First-principles data

A 2D slab of Ta₂CrSe₆ [#12] (2 ML) was studied in r2SCAN+rVV10, where its average DOS within approximately ±0.2 eV of the Fermi level equals 0.289 states/eV per atom, its spin polarization P close to the Fermi level equals -44.84 % and its highest spin moment of any atom equals 2.930 μ_B.

Within r2SCAN meta-GGA, a neutral hafnium antisite on the ruthenium site (HfRu) in HfRuPtSi₂ [#119] (45 atoms/cell) is found to have an average displacement of first-nearest-neighbor atoms away from the defect site of 0.208 angstrom and a largest atomic shift in the host crystal of 0.208 angstrom.